HISS run on O interstitial near the Si(001) interface with HfO2, interface 2, HfO2 against the lower (001) face of Si, 0.9 Å into the Si, bonded to 2 Si when charged 0, to 2 Si when charged -2 (remark: one site in one model; one charge is only metastable; its rebonding leaves an atom further out short of a bond; the defect moves or rebonds away from this site; the same calculation in HSE06 missed its lab check) finished: transition level above valence band of Si (-1/-2) = -0.38 eV
HSE06 run on O vacancy near the interface of HfO2/SiO2 on Si(001) (model 2), second SiO2/HfO2 interface (3), 1.6 Å into the amorphous SiO2, mixed site with 1 Hf and 2 Si bonds (remark: one site in one model; one charge is only metastable; the defect moves or rebonds away from this site; not converged with the cell's size; this method missed its lab check) finished: transition level above valence band of Si (+2/+1) = 1.20 eV, transition level below conduction band of Si (+2/+1) = -0.07 eV, transition level above valence band of amorphous HfO2 (+2/+1) = 3.94 eV, transition level below conduction band of amorphous HfO2 (+2/+1) = 1.61 eV, transition level above valence band of amorphous SiO2 (+2/+1) = 4.81 eV, transition level below conduction band of amorphous SiO2 (+2/+1) = 2.66 eV
r2SCAN run on oxygen vacancy near the interface of silicon (001) with SiO2, in the amorphous SiO2, 1.1 Å away from interface 1 (remark: one site in one model; a metastable level in HSE06; the same calculation in HSE06 missed its lab check) finished: transition level above valence band of Si (+2/+1) = 0.27 eV
TASK run on Si vacancy with added H near the interface of Si3N4 on Si(001), 1.2 Å from interface 1 on the Si side (remark: one site in one model; one charge is only metastable; the passivant doesn't stay bonded at the defect; includes a wider rearrangement of the stack; its rebonding leaves an atom further out short of a bond; its depth differs with its charge; the same calculation in HSE06 missed its lab check) finished: transition level above valence band of Si (+1/-1) = -0.70 eV, transition level above valence band of Si (0/-1) = -1.45 eV
HSE06 run on a Si vacancy near the interface of Si4O5N2 on Si(001), 3.4 Å into the Si from interface 1 (remark: one site in one model; a nearby site is lower; a lower state of another sort isn't counted; this method missed its lab check) finished: transition level above valence band of Si (-1/-2) = 1.13 eV
HSE06 run on interstitial H near the interface of ZrO2/SiO2 on Si(001), 2.4 Å into the amorphous ZrO2 from interface 2, the first interface of SiO2 with ZrO2, bonded to 1 O at charge +1, bonded to 2 Zr at charge -1 (remark: one site in one model; a metastable level; the H stays a proton, with its electrons on the stack's own atoms; this method missed its lab check) finished: transition level above valence band of Si (0/-1) = 0.19 eV, transition level below conduction band of Si (0/-1) = 0.94 eV, transition level above valence band of amorphous SiO2 (0/-1) = 3.66 eV, transition level below conduction band of amorphous SiO2 (0/-1) = 3.82 eV, transition level above valence band of amorphous ZrO2 (0/-1) = 3.32 eV, transition level below conduction band of amorphous ZrO2 (0/-1) = 1.74 eV